Simulation summary

Q: What does DFT (r2SCAN) give for Ba4MgGe2N6 (No. 70)?
A: The largest ω_LO among the polar modes is 754 cm-1.

Task: estimate the DFT (r2SCAN) result for YAg3S3 (No. 148).
Answer: largest ω_LO among the polar modes 306 cm-1

Task: estimate the r2SCAN+U+rVV10 and HSE06 result for Rb3Mn2Cl7 (No. 139).
Answer: largest ω_LO among the polar modes 294 cm-1

Q: What does r2SCAN and r2SCAN+rVV10 give for Ba2SrAs2 (No. 14)?
A: The largest ω_LO among the polar modes is 203 cm-1.

Task: estimate the r2SCAN and HSE06 result for Nd4FeOS6 (No. 186).
Answer: largest ω_LO among the polar modes 451 cm-1

Q: What does r2SCAN and r2SCAN+rVV10 give for C2H9Ag2N2S3Sb (No. 7)?
A: The largest ω_LO among the polar modes is 3431 cm-1.

Task: estimate the r2SCAN and r2SCAN+rVV10 result for CaZn(TeO3)2 (C2/c).
Answer: largest ω_LO among the polar modes 812 cm-1

Q: What does DFT (r2SCAN) give for melilite-type Ho2Be2SiO7?
A: The largest ω_LO among the polar modes is 1108 cm-1.

Q: What does r2SCAN and HSE06 give for Cu(BF4)F (No. 15)?
A: The largest ω_LO among the polar modes is 1190 cm-1.

Task: estimate the r2SCAN and r2SCAN+rVV10 result for Cs2MgCl4 (No. 62).
Answer: largest ω_LO among the polar modes 409 cm-1

Task: estimate the r2SCAN and r2SCAN+rVV10 result for TlDySe2 (No. 166).
Answer: largest ω_LO among the polar modes 200 cm-1

Task: estimate the DFT (r2SCAN) result for LiSr2(CN2)I3 (Fd-3m).
Answer: largest ω_LO among the polar modes 2041 cm-1

Task: estimate the DFT (r2SCAN) result for NaMg2V3O10 (No. 2).
Answer: largest ω_LO among the polar modes 1033 cm-1

Task: estimate the DFT (r2SCAN) result for SrMg2V2O8 (No. 110).
Answer: largest ω_LO among the polar modes 948 cm-1

Task: estimate the DFT (r2SCAN) result for SrAs2O6 (No. 162).
Answer: largest ω_LO among the polar modes 779 cm-1

Q: What does DFT (r2SCAN) give for MgRh2SnO6 (R3)?
A: The largest ω_LO among the polar modes is 658 cm-1.

Q: What does DFT (r2SCAN) give for Ga2Ge2O7 (No. 14)?
A: The largest ω_LO among the polar modes is 1079 cm-1.

Task: estimate the r2SCAN+U and HSE06 result for RbMoO(PO4)Cl (No. 129).
Answer: largest ω_LO among the polar modes 1170 cm-1

Task: estimate the r2SCAN and r2SCAN+rVV10 result for AgIn3Se5 (No. 1).
Answer: largest ω_LO among the polar modes 243 cm-1

Task: estimate the r2SCAN and r2SCAN+rVV10 result for ordered Mg0.8Zn0.2Se (No. 160).
Answer: largest ω_LO among the polar modes 348 cm-1

Task: estimate the DFT (r2SCAN) result for Cu3TaTeSe3 (No. 160).
Answer: largest ω_LO among the polar modes 282 cm-1

Q: What does DFT (r2SCAN) give for PrB3O6 (No. 15)?
A: The largest ω_LO among the polar modes is 1566 cm-1.

Q: What does r2SCAN and HSE06 give for Sr2ZnIrO6 (No. 2)?
A: The largest ω_LO among the polar modes is 741 cm-1.

Task: estimate the r2SCAN and r2SCAN+rVV10 result for YSiTe3 (No. 162).
Answer: largest ω_LO among the polar modes 361 cm-1

Q: What does DFT (r2SCAN) give for ZnHfN2 (P3m1)?
A: The largest ω_LO among the polar modes is 751 cm-1.

Q: What does DFT (r2SCAN) give for NaNb3O8 (No. 72)?
A: The largest ω_LO among the polar modes is 863 cm-1.

Q: What does DFT (r2SCAN) give for Hg2Sb2O7 pyrochlore?
A: The largest ω_LO among the polar modes is 755 cm-1.

Task: estimate the DFT (r2SCAN) result for K2ReH9 (P-62m).
Answer: largest ω_LO among the polar modes 2034 cm-1

Task: estimate the r2SCAN+U and HSE06 result for CrSnVO6 (No. 102).
Answer: largest ω_LO among the polar modes 781 cm-1

Q: What does DFT (r2SCAN) give for BaSnSi2O6 (No. 63)?
A: The largest ω_LO among the polar modes is 1193 cm-1.

Q: What does r2SCAN and r2SCAN+rVV10 give for ordered Hg0.5Zn0.5Se (No. 33)?
A: The largest ω_LO among the polar modes is 234 cm-1.

Q: What does r2SCAN+U and HSE06 give for Ga2AlCrO6 (R3)?
A: The largest ω_LO among the polar modes is 776 cm-1.